First-principles data

Within DFT-PBEsol, the neutral point defect V_{In} in trigonal GaAl₂In₃N₆ [P31m] (36-atom supercell) is found to have a mean outward shift of the defect site's first shell of neighbours of 0.049 Å and a largest shift of a host atom of 0.229 Å.

Within DFT-PBEsol, the point defect Cl_{Te} (next to 3 Mg and 1 Zn) in trigonal ZnMgTe₂ [P3m1] (substituted fraction x = 1/18) (remark: doubtful) is found to have a substitution energy of -0.13 eV.

Within DFT-PBEsol, AuGaTe2 [P3m1] (remark: doubtful: it includes the strain energy of another functional's geometry) is found to have a formation energy of 0.03 eV/atom.

Within DFT (r2SCAN), trigonal CrAgK₃SeO₈ [P3m1] (remark: doubtful: it includes the strain energy of another functional's geometry) is found to have a formation energy of -1.57 eV/atom.

Within DFT-PBEsol, Sn4P4IBr3 [P1] is found to have a density of 4.733 g/cm³, a mean distance to the nearest neighbour of 2.637 Å, a lattice constant a of 7.516 Å, a lattice constant b of 7.561 Å, a lattice constant c of 7.891 Å and a mean distance from I to its nearest neighbour of 2.894 Å.

A neutral Hg vacancy in CdHgZnTe3 [P3m1] (24-atom cell) was studied in DFT-PBE, where its largest spin moment on one atom equals 0.000 μB.

cubic GaIn₃N₄ [P4̄3m] was studied in GFN1-xTB (tight binding), where its volume equals 16.1 Å³/atom.

Within DFT (r2SCAN), CsYHgSe3 [Cmcm] is found to have a hole mass (harmonic mean over directions) of 0.492 m_e.

Within PET-OMat-S (machine-learned potential), the neutral point defect V_{Sb} in rhombohedral Co₂Zr₂PSb [R3m] (24 atoms per supercell, pure elements as reference) is found to have a formation energy of 4.89 eV.

Within r2SCAN+SOC, tetragonal Hg₃ZnNa₄As₄ [I4̄2m] (remark: doubtful: it includes the strain energy of another functional's geometry) is found to have a formation energy of -0.34 eV/atom.

monoclinic Ni₆Fe [C2/m] was studied in DFT-PBE, where its magnetic moment equals 0.91 μB/atom.

A (0001) thin film of Co₂Fe (film thickness ~12 Å, {111}-oriented with respect to the parent cubic axes, Pt in place of the outermost Co) was studied in DFT-PBEsol (remark: doubtful), where its density of states within about 0.2 eV of the Fermi level equals 0.808 states/eV per atom and its spin polarisation near the Fermi level equals -46.47 %.

A sheet of HfVS4 [P2/m] (1 layer) was studied in PBE+D3(BJ), where its density of states within about 0.2 eV of the Fermi level equals 0.458 states/eV per atom, its spin polarisation near the Fermi level equals 89.62 % and its largest spin moment on one atom equals 1.052 μB.

Within DFT-PBE, the point defect Mn_{Co} in B2 cobalt aluminide [Pm3̄m] (substituted fraction x = 1/16) is found to have a lattice constant a of 2.855 Å, a mean distance from the doped site to its 8 nearest neighbours of 2.461 Å and a change in volume per atom of 0.376 %.

Within PET-MAD-S 1.6 (machine-learned potential), monoclinic AlIn₂PAs₂ [Cm] is found to have a lowest optical phonon at the zone centre (negative if imaginary) of 64.15 cm⁻¹.

Within DFT-PBEsol, Pb substituting for Sn in Sr2HfSnO6 [I4/m] (1 in 4) is found to have a substitution energy of 2.96 eV.

Within DFT-PBE, HfSnC2 [Cm] is found to have a volume of 16.2 Å³/atom.

Within DFT-PBEsol, tetragonal TiW₂Ta₂C₅ [I4/mmm] is found to have a bulk modulus of 347 GPa.

Within DFT-PBEsol, fluorite-type barium chloride is found to have a static dielectric constant of 7.6. When BaCl2 (Pnma) is measured, the static permittivity is 9.81 (298 K).

tetragonal KCsH₂F₄ [I422] was studied in DFT (r2SCAN) (remark: doubtful: it includes the strain energy of another functional's geometry), where its energy of mixing from KHF2 and CsHF2 in the I4/mcm structure equals 31.41 meV/atom.

Within DFT-PBEsol, the neutral point defect Cᵢ in cubic yttrium hexaboride [Pm3̄m] (28-atom supercell) is found to have a density of states within about 0.4 eV of the Fermi level of 0.101 states/eV per atom.

Within hybrid DFT (HSE06), the trigonal GaScN₂ (112̄0) surface [P3m1] (6.7 Å thick layer) is found to have a theoretical smallest direct gap of 3.054 eV.

the hexagonal yttrium oxide (0001) surface [P3̄m1] (11.8 Å thick layer) was studied in DFT-PBE, where its mean distance to the nearest neighbour equals 2.279 Å, its distance between the film's outermost nuclei equals 10.13 Å and its shortest distance between two atoms equals 2.201 Å.

rhombohedral LuLaCO [R3m] was studied in MACE-MPA-0 (machine-learned potential), where its volume equals 16.4 Å³/atom.